Simulation summary

Formula, Case, Theory, Remark, Result
2H-AlN, "S_{N}–V_{Al} pair, Q = +1, S = 3/2, point group ~Cs", r2SCAN on HSE06 geometries, the ground state is unsure, total net spin on aluminum atoms 0.05 electrons; total net spin on nitrogen atoms 2.78 electrons; total net spin on sulfur atoms 0.17 electrons
sapphire (Al2O3), "Ca_{Al}–La_{Al} pair, q = 0, S = 1/2, approximately C1 symmetry", r2SCAN on HSE06 geometries, -, total net spin on aluminum atoms -0.01 electrons; total net spin on calcium atoms 0.00 electrons; total net spin on lanthanum atoms 0.04 electrons; total net spin on oxygen atoms 0.98 electrons